| crystal | system | theory | remark | mean ICOHP per Br-Zr bond, added Br with 1 Zr neighbors [eV] | ICOBI bond index of the Br–Zr bonds, averaged over added Br with Zr coordination number 1 |
|---|---|---|---|---|---|
| a rearranged form of bare monoclinic ZrO2(001), after adsorbing 5.6 HBr per nm² | 1.07 nm² cell | r2SCAN+rVV10 | a rebuilt layer, which a real surface needn't reach; from a provisional projection | -3.07 | 0.58 |